According to GGA-PBEsol, PbTe (P6$_{3}$/mmc) (+2.4% biaxial strain parallel to (11$\bar{2}$0), zero out-of-plane strain) has an E$_{strain}$ of 12.29 meV/atom and a half-trace of the in-plane stress tensor (compression negative) of 2.284 GPa.
At the LDA level, NaScTe$_{2}$ (P6$_{3}$/mmc) shows a heat of formation of -1.19 eV per atom.
According to GGA-PBEsol, ordered Sc$_{0.5}$In$_{0.5}$N (P4/nmm) has a heat of formation of -0.96 eV per atom.
At the r²SCAN level, Y$_{2}$ZrScSn$_{4}$ (Cm) shows a crystal density of 6.442 g/cm3, a mean distance to the closest neighbouring atom of 3.006 Å, a lattice parameter along the a axis of 8.600 Å, a cell length b of 8.509 Å, a lattice constant c of 5.960 Å and a lattice parameter β (conventional cell) of 111.2 degrees.
At the LDA level, Ti$_{2}$AlC (R$\bar{3}$m) shows an electronic density of states near the Fermi level (within about 0.2 eV) of 0.366 states/eV per atom, a ⟨v$_{F}$⟩ of 3.785 10⁵ m/s and a ΔE relative to P63/mmc of 45.20 meV/atom.
According to SCAN, Ru2Ge3 (P-4c2) (at 12 GPa) has a computed VBM–CBM gap of 0.35 eV. Measurements on Ru2Ge3 (tetragonal (high-temperature), P-4c2) at ambient pressure find a band gap of 0.34 eV (high-temperature phase, from resistivity, resistivity vs temperature).
According to GGA-PBEsol, Ti3Rh2Pt (P4/mmm) has an elastic stiffness constant C$_{33}$ of 299.5 GPa, an elastic stiffness constant C$_{44}$ of 67.66 GPa, a direction-averaged Drude plasma frequency of 5.023 eV, a ħω_p,ab of 4.877 eV, an intraband plasma frequency ω$_{p}$ (E ∥ c) of 5.304 eV and a direction-averaged ρλ of 7.280 10⁻¹⁶ Ω m².
At the HSE06 level, Li$_{2}$TlSbO$_{4}$ (I$\bar{4}$2m) shows a cell volume per atom of 14.5 Å^3/atom.
At the HISS level, HfIr$_{2}$ (Cmmm) shows an electronic density of states near the Fermi level (within about 0.2 eV) of 0.421 states/eV per atom.
At the r²SCAN level, Sc3As2S (Immm) (remark: without LO-TO splitting) shows an ω$_{max}$(Γ) of 277 cm^-1.
According to GGA-PBEsol, RuPtGaAl (F$\bar{4}$3m) has a frequency of the lowest Γ-point optical mode (negative values denote imaginary frequencies) of 155.2 cm^-1, an EPC constant λ of 0.241 and an average distance an electron travels between collisions at 300 K of 22.52 nm.
At the GGA-PBEsol level, NaMgRhH6 (F-43m) shows a static ε$_{r}$ of 14.5.